| Compound | Symmetry | Case | Theory | Result |
|---|---|---|---|---|
| KScCl3 | P63/mmc | - | HSEsol | V/N 26 Å^3/atom |
| NiAs-type PdTe | - | compare: mixture | BEEF-vdW against the same mixture | reaction energy for formation from competing phases with the BEEF-vdW functional 9 meV atom⁻¹ |
| CoNa₄O₄ | No. 63 | - | DFT-r2SCAN | calculated Eg^dir 1.64 eV |
| BaLaPS | P4/nmm | - | DFT-HSE06 | calculated Eg^dir 0.64 eV |
| Be₁₁C₄N₂ | No. 186 | - | DFT-r2SCAN | ρ 2.51 g/cm³; ΔE vs. competing phases 60 meV atom⁻¹; E_coh 5.32 eV per atom |
| U2MoB6 | Pbam | - | DFT-r2SCAN | ΔHf -0.6 eV per atom |
| LiGaSi2O6 | Aea2 | temperature: 1200 | PET-MAD | average coefficient of linear thermal expansion between 300 K and 1200 K from MD simulations using a universal machine-learning potential 7.8 ×10⁻⁶ K⁻¹ |
| AgAs₃Li₄Mn₂ | No. 44 | transition: Curie | r2SCAN fit to orders, Monte Carlo | Curie temperature from energy mapping 361 K |
| NiFe2TiO6 | R3 | element: Fe | PBEsol+U+V (U and V by linear response) | PBEsol+U+V band gap 2.71 eV |
| BO₅PbTa | No. 11 | - | the learned potential PET-MAD, at its own relaxed structure and not DFT's | MLIP-relaxed volume 14.03 Å^3/atom; E_f (MLIP energies, MLIP-relaxed geometries) -2.470 eV per atom; ML-potential decomposition energy (negative if stable, all structures relaxed with the same potential) 96 meV atom⁻¹ |
| Cl₄CrV | No. 15 | - | PBE+U | highest magnetic moment on any atom 3.46 μ_B; saturation magnetization 0.00 T; magnetic energy difference ΔE = E_other − EFM (lowest-energy other order) -12 meV per magnetic atom |
| BrI₃Ta | No. 8 | - | r2SCAN+rVV10 | V/N 35 Å^3/atom |